formula	space group	case	method	remark	result
Nb6ON5	I4/mmm	-	r²SCAN	-	D_calc 7.012 g/cc; average nearest-neighbor distance ⟨d_NN⟩ 2.097 Å; unit-cell edge length a 6.061 Å; lattice parameter c 8.296 Å; mean nearest-neighbour (NN) distance of oxygen for a coordination number of 4 2.189 Å; mean nearest-neighbour (NN) distance of nitrogen for a coordination number of 4 2.106 Å
Ta2Pt9Ag	P4/mmm	V_Pt^0 (site 2 of 4), 24-atom cell	r²SCAN	-	average outward movement of the atoms coordinating the defect site -0.041 Å; maximum atomic displacement in the host lattice 0.091 Å
In4GaBAs6	Pm	-	DFT-LDA	-	E_form -0.06 eV per atom
Li2CuAs	P-3m1	Cd_Li, 1 in 36	r²SCAN	-	electronic density of states near the Fermi level (within about 0.4 eV) 0.068 states/eV per atom
Rh2CoCu2Al5(010) slab	Amm2	8.3 Å film	GGA-PBEsol	-	surface energy 1.62 J/m2
Pd3Bi	Pmma	P_Bi (site 2 of 2), 1 in 8	GGA-PBEsol	-	energy of substitution 0.37 eV
La6CoTe2	P31m	Co_Te^0, 27-atom cell	GGA-PBEsol	-	average outward movement of the atoms coordinating the defect site -0.123 Å; maximum atomic displacement in the host lattice 0.270 Å
W3MoS6Te2	P3m1	V_S^0 (site 4 of 6), 36-atom cell, from the pure elements	rVV10	-	formation energy E_f 3.51 eV
tetragonal BaTiO3	P4mm	Sc substituting for Ba, 1 in 8	r²SCAN	-	unit-cell edge length a 3.965 Å; lattice parameter c 4.123 Å; avg. dopant–NN distance (12 neighbors) 2.720 Å; relative change in mean atomic volume -0.122 %
Ba3As2S8	P-3m1	-	HSE	-	unit-cell edge length a 6.785 Å; lattice parameter c 8.819 Å; D_calc 3.864 g/cc; average nearest-neighbor distance ⟨d_NN⟩ 2.374 Å; mean nearest-neighbour (NN) distance of arsenic for a coordination number of 4 2.147 Å
CdSbO3	R3	-	HSE	-	calculated E_g 2.20 eV
Mg4In4Sn(001) slab	I4/mmm	6.6 Å film	v2-sregTM	doubtful	electronic density of states near the Fermi level (within about 0.2 eV) 0.522 states/eV per atom
BaPd2InAl	P4/nmm	(100) surface, 9.1 Å film	WC	-	electron work function 2.97 eV
antifluorite Mg2Ge	Fm-3m	(110) surface, 13.5 Å film	GGA-PBEsol	-	EA 3.54 eV
AgCu8Se6	R-3	-	HSE	-	electronic density of states near the Fermi level (within about 0.4 eV) 0.413 states/eV per atom
CoAu5In4(010) slab	Cm	6.6 Å film	r²SCAN	doubtful	surface energy 0.73 J/m2
Ti3Nb2Al2	R-3m	Al_Ti^0 (next to 4 Al, 6 Nb and 4 Ti), 28-atom cell	LAK	-	electronic density of states near the Fermi level (within about 0.4 eV) 0.844 states/eV per atom
Ca4SnP	P4/mmm	neutral Ca-on-Sn antisite, 24-atom cell, from the pure elements	r²SCAN	-	formation energy E_f 5.77 eV
Sn3PtS8	R-3m	atomically thin sheet, 1 layer	HSE06+D3	-	EA 4.64 eV
BaSnNb2O8(100) slab	C2/m	4.5 Å film	HSE	-	average nearest-neighbor distance ⟨d_NN⟩ 1.891 Å; vertical distance between the film's topmost and bottommost nuclei 2.240 Å; shortest nearest-neighbor distance 1.720 Å
Ag2HgI4	I-42m	-	HSE	-	unit-cell edge length a 6.604 Å; lattice parameter c 12.82 Å
monoclinic Ag2CO3	-	Ni_C, 1 in 6	PBEsol+DMFT	-	largest paramagnetic-state d-shell local moment at long times 2.653 μB; max. d-shell μ_inst 2.710 μB
AsP3	Pm	atomically thin sheet, 3 layers	rVV10	doubtful	EA 4.30 eV
Ti3GaCN	P-3m1	Sn_Ga, 1 in 8	GGA-PBEsol	-	energy of substitution 0.02 eV
RuCu5	Pm	-	HSE12	-	calculated E_g 0.00 eV
Mo7Ag	C2/m	Mo_Ag^0, 32-atom cell	r²SCAN	-	electronic density of states near the Fermi level (within about 0.4 eV) 0.644 states/eV per atom
Cs2UBr6	Fm-3m	(111) surface, 19.1 Å film	HSE	-	magnetic moment per atom 0.22 μB per atom
Li3Tl	Fm-3m	Sn_Tl, 1 in 8	r2SCAN+SOC	doubtful: it includes the strain energy of another functional's geometry	energy of substitution -0.60 eV
Pb2Sn2SeTe3(100) slab	C2/m	21.8 Å film	GGA-PBEsol	-	surface energy 0.45 J/m2
Na2ZnPH(100) slab	P2_1/m	12.0 Å film	DFT-LDA	-	ionization energy 2.49 eV
RuNi3Cu2(11-20) slab	P3m1	3.8 Å film	HISS	doubtful: it includes the strain energy of another functional's geometry	surface energy 1.58 J/m2
CdHg3STe3	Pmm2	Ga_Cd, 1 in 4	HSE	doubtful: it includes the strain energy of another functional's geometry	energy of substitution 0.78 eV